| Formula | Space group | System | Method | Remark | Result |
|---|---|---|---|---|---|
| monoclinic HfO2 | No. 14 | pair made of a Mg substitutional on Hf and a S substitutional on O (Mg_Hf–S_O), charge -1, spin 1/2, on the O site with 3 Hf at a mean 2.08 Å, about C1 symmetry, nucleus: Hf with 6 O at 2.04 to 2.23 Å and 1 S at 2.75 Å, 2.75 Å from the atom with the most spin | PBEsol on HSE06 geometries | this charge is never the stable one | ∫(ρ↑ − ρ↓) dV over the atom's Voronoi cell 0.050 electrons |
| 4H-CSi | - | pair made of a Cl substitutional on C and a Ga substitutional on Si (Cl_C–Ga_Si), 4H polytype, charge +1, spin 1/2, on the hexagonal site of C and the hexagonal site of Si, about Cs symmetry, nucleus: Cl with 3 Si at 2.22 to 2.47 Å and 1 Ga at 2.36 Å, part of the defect, 2.47 Å from the atom with the most spin | DFT-HSE06 | - | ∫(ρ↑ − ρ↓) dV over the atom's Voronoi cell 0.021 electrons; s contribution to the site's PAW-sphere spin magnetisation 0.007 electrons; atomic p spin population ρ_p (PAW sphere) 0.005 electrons; d-projected spin magnetization within the atom's PAW sphere 0.003 electrons |
| diamond cubic Si | Fd-3m | In on Si's site next to interstitial Cr, charge +1, spin 2, about Cs symmetry, nucleus: Si with 3 Si at 2.34 to 2.37 Å, 1 In at 2.58 Å and 1 Cr at 2.85 Å, 2.85 Å from the atom with the most spin | r2SCAN on HSE06 geometries | - | ∫(ρ↑ − ρ↓) dV over the atom's Voronoi cell 0.058 electrons |
| monoclinic ZrO2 | P21/c | Ca on Zr's site next to Si on Zr's site, charge -1, spin 1/2, about C1 symmetry, nucleus: Si with 4 O at 1.62 to 1.69 Å, part of the defect, 3.0 Å from the atom with the most spin | PBEsol on HSE06 geometries | this charge is never the stable one | ∫(ρ↑ − ρ↓) dV over the atom's Voronoi cell -0.002 electrons |
| hexagonal La2O3 | P-3m1 | Y on La's site next to Zr on La's site, charge 0, spin 1/2, about Cs symmetry, nucleus: Zr with 5 O at 2.06 to 2.13 Å, part of the defect and with the most spin | r2SCAN on HSE06 geometries | this charge is never the stable one | ∫(ρ↑ − ρ↓) dV over the atom's Voronoi cell 0.164 electrons |
| HfO4Zr | No. 7 | pair made of a La substitutional on Zr and a W substitutional on Hf (La_Zr–W_Hf), polar orthorhombic phase, Hf and Zr in alternate (001) planes, charge -1, spin 1, about C1 symmetry, nucleus: Hf with 7 O at 2.05 to 2.24 Å, 3.5 Å from the atom with the most spin | DFT-HSE06 | - | ∫(ρ↑ − ρ↓) dV over the atom's Voronoi cell 0.003 electrons; d-projected spin magnetization within the atom's PAW sphere 0.002 electrons |